At the r2SCAN+rVV10 level, the etch step (*O)SiF3 + HBr(g) → *OH + SiBrF3(g) (HBr breaking the last Si-O back bond; once the site has reacted with 2 HF) on OH-terminated SiO<sub>2</sub>(101) (α-cristobalite, single silanols, 4.9 OH nm⁻²) (A<sub>cell</sub> = 1.63 nm²) (remark: not checked against measurements; a proton is already shared or passed in the adsorbed state) shows a pre-reaction adsorption energy (negative = favorable) of -0.42 eV. At the rev-vdW-DF2//r2SCAN+rVV10 level, the etch step (*Ge)(*GeH)Ge(OH)2 + H2O(g) → (*Ge)Ge(OH)3 + *GeH2 (H2O breaking the Ge-Ge chain bond; once the site has reacted with 1 H2O) on slab of Ge(110) whose top-layer atoms are each capped with one H (A<sub>cell</sub> = 1.36 nm²) (remark: not checked against measurements) shows a pre-reaction adsorption energy (negative = favorable) of -0.45 eV and a relative energy of the product (separated reactants = 0) of 0.53 eV. According to HSE06-D3(BJ)//r2SCAN+rVV10, the reaction Si-H* + BMe3 → Si-BMe2* + CH4 (ligand exchange on a hydrogen-ended surface) on H-terminated Si(100)-(2×1) with one H per dimer atom (A<sub>cell</sub> = 1.18 nm²) (remark: not checked against measurements) has an adsorption energy prior to reaction (negative values indicate binding) of -0.36 eV, an E(separated products) − E(separated reactants) of -0.29 eV, a reaction energy ΔE from non-interacting reactants to adsorbed products, desorption not included of -0.44 eV and a desorption energy of the gaseous byproduct of 0.15 eV. According to r2SCAN+rVV10, the reaction Ta-N-H* + Ti(NMe2)4 → Ta-N-Ti(NMe2)3* + HNMe2 (next cycle's ligand exchange; following N-H* + TaCl5 → N-TaCl4* + HCl and then N-TaCl4* + NH3 → N-TaCl3(NH2)* + HCl and then N-TaCl3(NH2)* + NH3 → N-TaCl2(NH2)2* + HCl and then N-TaCl2(NH2)2* + NH3 → N-TaCl(NH2)3* + HCl and then N-TaCl(NH2)3* + NH3 → N-Ta(NH2)4* + HCl; the grafted Ta is bonded to one NH of the surface) on β-phase Si<sub>3</sub>N<sub>4</sub>(0001) at coverages of 6.0 NH<sub>2</sub> nm⁻² and 6.0 NH nm⁻² (A<sub>cell</sub> = 1.50 nm²) (remark: not checked against measurements) has an adsorption energy prior to reaction (negative values indicate binding) of -0.83 eV and an overall reaction energy at the most favourable site found (isolated reactants → isolated products) of -0.72 eV.